optB88-vdW//rev-vdW-DF2 gives the reaction Ru(CH2CHCHCH2)(PhEt)* → Ru(CH2CHCHCH)(PhEt)* + H* on Ru(0001) precovered with 1.3 PhEt per nm² (1.59 nm² cell, PhEt: ethylbenzene) (remark: the same calculation in rev-vdW-DF2 missed its lab check on clean surfaces' barriers) a change in apparent activation energy relative to the clean surface, both measured from the gas phase of 0.75 eV.
r²SCAN+rVV10//rev-vdW-DF2 gives the reaction Ir(CH2CHCHCH2)(Cp)* → Ir(CH2CHCHCH2)* + (Cp)* on Ir(111) precovered with 7.4 O per nm² (surface cell area 1.61 nm²) (remark: the same calculation in rev-vdW-DF2 missed its lab check on clean surfaces' barriers; DFT didn't follow the whole path; the clean surface's value is doubtful; it binds differently on the clean surface) a change in apparent activation energy relative to the clean surface, both measured from the gas phase of 0.59 eV.
RPBE//rev-vdW-DF2 gives the reaction MoH2Cp2* + H* → MoH2(Cp)* + CpH* on Mo(321) precovered with 10.8 H per nm² (surface cell area 1.67 nm²) (remark: a lower path, on which other bonds change too, may exist; only an estimate, as no saddle converged; the clean surface's cell may differ in width; the clean surface's value is doubtful) a change in apparent activation energy relative to the clean surface, both measured from the gas phase of 2.08 eV.